Calculated properties

Ti5Si [Cmmm], (100) slab, 9.8 Å film
functional: HSE06
remark: doubtful: it includes the strain energy of another functional's geometry
surface energy γ: 1.86 J/m²